Calculated properties

formula, symmetry, case, theory, remark, result, observed
trigonal Al2NP, P3m1, -, PET-OMat-S (machine-learned potential), -, E_f -0.71 eV atom⁻¹, -
hexagonal AlO6ScY2, P-6m2, -, r2SCAN, -, a-axis lattice constant 3.525 angstrom; cell length c 11.77 angstrom; volumetric mass density 4.536 g/cc; avg. NN distance r_NN 2.012 angstrom; minimum distance between any two atoms 1.782 angstrom, -
CoTi, -, "film with its surfaces parallel to the (110) planes, about 8 Å thick, with Pt for the outermost Ti", LDA, -, electronic DOS in a window of about ±0.2 eV centered on the Fermi energy 1.435 states/eV per atom; spin polarization near the Fermi level -55.19 %; largest on-site spin moment 1.399 μ_B, -
HfWN2, P-6m2, "Sn substituting for W, 1 in 9", PBEsol, -, energy of substitution 3.93 eV, -
scheelite-type O4SrW, -, "(0 0 1) surface plane, 11.8 Å film", optB86b-vdW, -, electron affinity 3.07 eV, -
hexagonal InS, P63/mmc, "nanosheet, 2 layers", HSE06, -, ionization energy 6.61 eV, -
wurtzite InN, -, "(10-10) surface plane, 15.5 Å film", rSCAN, -, electron affinity 5.11 eV, InN (P63mc): electron affinity 5.8 eV (approximate)
Ge2NCl, Pmn21, -, rev-vdW-DF2, -, calculated minimum direct band gap 1.064 eV, -
monoclinic Cl4FeMn, C2/m, -, rVV10, -, D(E_F) 0.837 states/eV per atom; spin polarization near the Fermi level -100 %; largest on-site spin moment 4.344 μ_B, -
CdZnTe2, I-42d, "(110) surface, 6.7 Å film", PBEsol, -, surface energy σ 0.32 J/m2, -
In2Te2S, Cm, "Sn substituting for In (next to 1 S and 3 Te), 1 in 12", r2SCAN, -, electronic DOS in a window of about ±0.4 eV centered on the Fermi energy 0.139 states/eV per atom, -
cubic LaPtSb, F-43m, "neutral v_Sb center, 24-atom cell", PBE, "doubtful: the moment doesn't fit the electron count, so bands are partly filled on this k-mesh", total spin magnetic moment of the cell 0.554 μ_B; largest on-site spin moment 0.034 μ_B, -